When BH3 adsorbed on amorphous SiO2 with 4.1 OH per nm² (coverage 0.69 per nm², intact) is calculated with ωB97M-V//r²SCAN+rVV10 (remark: the same calculation in r2SCAN+rVV10 missed its lab check; one small patch, and a learned potential made the glass; counts from the monomer, though the vapour can be largely dimers; the surface is metastable, as it has a lower form; at best metastable, as a reacted form is lower in r2SCAN+rVV10), the adsorption energy, defined as E(adsorbate/surface) − E(surface) − E(free adsorbate) is -0.91 eV.